compound	symmetry	theory	result
Ca3Pd2Ge4	C2/m, No. 12	r2SCAN	bare Drude plasma energy 3.32 eV; smallest eigenvalue of the unscreened plasma frequency tensor 2.37 eV; ħω of the lowest plasmon 13.84 eV; solar absorptance αs (opaque) 47 %; visible light transmittance of a 10 nm film 34 %; width of the hyperbolic region 0.00 eV
MgIrSn	Pnma, No. 62	r2SCAN	bare Drude plasma energy 3.72 eV; smallest eigenvalue of the unscreened plasma frequency tensor 2.63 eV; ħω of the lowest plasmon 16.59 eV; solar absorptance αs (opaque) 50 %; visible light transmittance of a 10 nm film 35 %; width of the hyperbolic region 0.00 eV
Ti3SbN	C2/m, No. 12	r2SCAN	bare Drude plasma energy 2.38 eV; smallest eigenvalue of the unscreened plasma frequency tensor 2.22 eV; ħω of the lowest plasmon 16.94 eV; solar absorptance αs (opaque) 44 %; visible light transmittance of a 10 nm film 22 %; width of the hyperbolic region 0.00 eV
Ta2GaB	P63/mmc, No. 194	r2SCAN	bare Drude plasma energy 4.04 eV; smallest eigenvalue of the unscreened plasma frequency tensor 3.86 eV; ħω of the lowest plasmon 20.58 eV; solar absorptance αs (opaque) 49 %; visible light transmittance of a 10 nm film 26 %; width of the hyperbolic region 0.00 eV
La2Cu3Zn	Fmmm, No. 69	r2SCAN	bare Drude plasma energy 4.61 eV; smallest eigenvalue of the unscreened plasma frequency tensor 3.99 eV; ħω of the lowest plasmon 11.84 eV; quasi-static Q_LSPR (−ε1/ε2) at 633 nm 1.8; solar absorptance αs (opaque) 29 %; visible light transmittance of a 10 nm film 47 %
La2ScGa	P21/m	r2SCAN	bare Drude plasma energy 1.95 eV; smallest eigenvalue of the unscreened plasma frequency tensor 1.50 eV; ħω of the lowest plasmon 12.42 eV; quasi-static Q_LSPR (−ε1/ε2) at 633 nm 0.14; solar absorptance αs (opaque) 39 %; visible light transmittance of a 10 nm film 20 %
Sc4NiRu2Sn	R-3m, No. 166	r2SCAN	bare Drude plasma energy 3.64 eV; smallest eigenvalue of the unscreened plasma frequency tensor 3.36 eV; ħω of the lowest plasmon 13.81 eV; solar absorptance αs (opaque) 45 %; visible light transmittance of a 10 nm film 36 %; width of the hyperbolic region 0.00 eV
Cu2PtGa	P4/mmm, No. 123	r2SCAN	bare Drude plasma energy 7.00 eV; smallest eigenvalue of the unscreened plasma frequency tensor 5.76 eV; ħω of the lowest plasmon 16.91 eV; quasi-static Q_LSPR (−ε1/ε2) at 633 nm 0.49; solar absorptance αs (opaque) 32 %; visible light transmittance of a 10 nm film 32 %
Zn3Al	C2/m, No. 12	r2SCAN	bare Drude plasma energy 10.79 eV; smallest eigenvalue of the unscreened plasma frequency tensor 10.11 eV; ħω of the lowest plasmon 13.34 eV; quasi-static Q_LSPR (−ε1/ε2) at 633 nm 3.2; solar absorptance αs (opaque) 12 %; visible light transmittance of a 10 nm film 20 %
BaAg2Bi2	P21/m, No. 11	r2SCAN+rVV10	bare Drude plasma energy 3.81 eV; smallest eigenvalue of the unscreened plasma frequency tensor 1.57 eV; ħω of the lowest plasmon 10.64 eV; solar absorptance αs (opaque) 50 %; visible light transmittance of a 10 nm film 29 %; width of the hyperbolic region 0.38 eV
Nb2VRu	P4/mmm, No. 123	r2SCAN	bare Drude plasma energy 5.43 eV; smallest eigenvalue of the unscreened plasma frequency tensor 5.18 eV; ħω of the lowest plasmon 10.81 eV; quasi-static Q_LSPR (−ε1/ε2) at 633 nm 0.18; solar absorptance αs (opaque) 34 %; visible light transmittance of a 10 nm film 13 %
Y4GaN3	P63/mmc	r2SCAN	bare Drude plasma energy 3.47 eV; smallest eigenvalue of the unscreened plasma frequency tensor 0.90 eV; ħω of the lowest plasmon 13.07 eV; solar absorptance αs (opaque) 57 %; visible light transmittance of a 10 nm film 57 %; width of the hyperbolic region 0.55 eV
Sr2CaAg2	P4/mbm, No. 127	r2SCAN	bare Drude plasma energy 3.08 eV; ħω of the lowest plasmon 4.44 eV; width of the transparent region above the plasmon frequency 0.00 eV; quasi-static Q_LSPR (−ε1/ε2) at 633 nm 1.5; solar absorptance αs (opaque) 30 %; visible light transmittance of a 10 nm film 50 %
Mg2Rh3In	Cmmm, No. 65	r2SCAN	bare Drude plasma energy 5.88 eV; smallest eigenvalue of the unscreened plasma frequency tensor 5.69 eV; ħω of the lowest plasmon 15.21 eV; quasi-static Q_LSPR (−ε1/ε2) at 633 nm 0.25; solar absorptance αs (opaque) 38 %; visible light transmittance of a 10 nm film 30 %
Pd5P	C2/m, No. 12	r2SCAN	bare Drude plasma energy 4.44 eV; smallest eigenvalue of the unscreened plasma frequency tensor 4.23 eV; quasi-static Q_LSPR (−ε1/ε2) at 633 nm 0.42; solar absorptance αs (opaque) 38 %; visible light transmittance of a 10 nm film 29 %; width of the hyperbolic region 0.00 eV
Cr2MnCo	Pmmm	r2SCAN	bare Drude plasma energy 2.95 eV; smallest eigenvalue of the unscreened plasma frequency tensor 2.61 eV; ħω of the lowest plasmon 15.61 eV; solar absorptance αs (opaque) 46 %; visible light transmittance of a 10 nm film 16 %; width of the hyperbolic region 0.00 eV
V4Rh5In	P4/mmm	r2SCAN	bare Drude plasma energy 4.10 eV; smallest eigenvalue of the unscreened plasma frequency tensor 3.10 eV; ħω of the lowest plasmon 11.31 eV; solar absorptance αs (opaque) 36 %; visible light transmittance of a 10 nm film 12 %; width of the hyperbolic region 0.00 eV
Ta2RuPd	P4/mmm	r2SCAN	bare Drude plasma energy 5.25 eV; smallest eigenvalue of the unscreened plasma frequency tensor 3.30 eV; ħω of the lowest plasmon 13.72 eV; solar absorptance αs (opaque) 37 %; visible light transmittance of a 10 nm film 16 %; width of the hyperbolic region 0.00 eV
Ca2PtSi3	P6/mmm, No. 191	r2SCAN	bare Drude plasma energy 3.30 eV; smallest eigenvalue of the unscreened plasma frequency tensor 3.03 eV; ħω of the lowest plasmon 1.29 eV; width of the transparent region above the plasmon frequency 0.00 eV; solar absorptance αs (opaque) 55 %; visible light transmittance of a 10 nm film 35 %
Ba2SrPt2	C2/m, No. 12	r2SCAN	bare Drude plasma energy 2.55 eV; smallest eigenvalue of the unscreened plasma frequency tensor 2.20 eV; ħω of the lowest plasmon 6.69 eV; solar absorptance αs (opaque) 57 %; visible light transmittance of a 10 nm film 43 %; width of the hyperbolic region 0.00 eV
Np2Ir3Zn	R-3m, No. 166	r2SCAN	bare Drude plasma energy 3.19 eV; smallest eigenvalue of the unscreened plasma frequency tensor 3.03 eV; ħω of the lowest plasmon 14.91 eV; quasi-static Q_LSPR (−ε1/ε2) at 633 nm 0.05; solar absorptance αs (opaque) 39 %; visible light transmittance of a 10 nm film 18 %
Ni13Ga9	C2/m, No. 12	r2SCAN	bare Drude plasma energy 3.14 eV; smallest eigenvalue of the unscreened plasma frequency tensor 2.52 eV; ħω of the lowest plasmon 14.99 eV; quasi-static Q_LSPR (−ε1/ε2) at 633 nm 0.58; solar absorptance αs (opaque) 39 %; visible light transmittance of a 10 nm film 38 %
TiNbZn	P4/nmm, No. 129	r2SCAN	bare Drude plasma energy 4.36 eV; smallest eigenvalue of the unscreened plasma frequency tensor 3.02 eV; ħω of the lowest plasmon 11.67 eV; quasi-static Q_LSPR (−ε1/ε2) at 633 nm 0.42; solar absorptance αs (opaque) 36 %; visible light transmittance of a 10 nm film 21 %
Y6MgTe8	Fm-3m, No. 225	r2SCAN+rVV10	bare Drude plasma energy 3.95 eV; ħω of the lowest plasmon 15.78 eV; solar absorptance αs (opaque) 63 %; visible light transmittance of a 10 nm film 87 %; mean interband ε″ (800–2500 nm) 2.9